Calculated properties

r2SCAN gives the (0001) surface plane of NaGeAs [P6₃mc, #186] (remark: may be polar) a surface energy γ of 0.8 J/m². r2SCAN gives the (21-30) surface plane of scandium platinum boride (ScPt₂B) [P6₂22, #180] a surface energy γ of 1.9 J/m². r2SCAN predicts that the (119) surface plane of hafnium aluminum germanide (Hf₃AlGe₅) [Amm2, #38] has a surface energy γ of 1.4 J/m². r2SCAN predicts that the (11-2) surface plane of hafnium nickel germanide (Hf₄NiGe₄) [C2/m, #12] (no spin) has a surface energy γ of 1.5 J/m². r2SCAN predicts that the (331) surface plane of Heusler Cu₂ZrAl [Fm-3m, #225] has a surface energy γ of 1.9 J/m². r2SCAN predicts that the (210) surface plane of intermetallic Mg₃Al₂ [P4₁32, #213] has a surface energy γ of 0.8 J/m². r2SCAN gives the (100) surface plane of lutetium copper oxide (LuCuO₃) [Pnma, #62] a surface energy γ of 1.2 J/m². r2SCAN+rVV10 gives the (010) surface plane of Cs₂GeO₂ [P-1, #2] a surface energy γ of 0.3 J/m². r2SCAN gives the (11-21) surface plane of strontium calcium copper phosphide (Sr₁₇CaCu₁₈P₁₈) [P-3m1, #164] a surface energy γ of 1.0 J/m². r2SCAN gives the (010) surface plane of scandium vanadium copper germanide (Sc₄V₂₃CuGe₂₄) [C2, #5] a surface energy γ of 1.7 J/m². r2SCAN predicts that the (001) surface plane of nickel platinum silicide (NiPt₃Si₄) [P2₁/m, #11] (no spin) has a surface energy γ of 1.4 J/m². r2SCAN gives the (2-1-13) surface plane of barium calcium hafnium oxide (BaCaHf₇O₁₆) [R3, #146] a surface energy γ of 1.0 J/m². r2SCAN predicts that the (11-20) surface plane of intermetallic GdPd₂Al₃ [P6/mmm, #191] has a surface energy γ of 1.6 J/m². r2SCAN predicts that the (02-21) surface plane of Mg₄Cd₁₂Te₁₅Se [R3m, #160] has a surface energy γ of 0.5 J/m². r2SCAN gives the (110) surface plane of iridium boride (IrB₂) [Pmmn, #59] a surface energy γ of 1.0 J/m². r2SCAN predicts that the (01-12) surface plane of intermetallic MnFe₄Ga [P3m1, #156] has a surface energy γ of 2.0 J/m².